First-principles data

Formula  Space group  Theory  Result
AgScO2  No. 194  r2SCAN  avg. Bader vol. (Ag) 20.2 Å3; avg. Bader vol. (Sc) 8.4 Å3; avg. Bader vol. (O) 13.3 Å3
Hf2TaNi  No. 123  r2SCAN  avg. Bader vol. (Hf) 15.4 Å3; avg. Bader vol. (Ta) 23.2 Å3; avg. Bader vol. (Ni) 17.6 Å3